Simulation summary

| compound | space group | case | functional | remark | result |
|---|---|---|---|---|---|
| tetragonal CsRbGe₂Br₆ | P4/mmm | constrained to the CsRbSn₂Br₆ lattice | PBE+D3(BJ) | - | hole mass (harmonic mean over directions) 0.192 m_e |
| tetragonal BaSrHf₂O₆ | P4/mmm | external pressure of 4.5 GPa | optB88-vdW | doubtful | hole mass (harmonic mean over directions) 1.253 m_e |
| rhombohedral InGaP₂ | R3̄m | - | DFT (PBE) | - | density of states within about 0.2 eV of the Fermi level 0.559 states/eV per atom; mean Fermi velocity 6.680 10⁵ m/s |
| rhombohedral Zn₂TiGeO₆ | R3 | - | rigid-ion Morse (force field) | without LO-TO splitting | top optical phonon 833 cm-1 |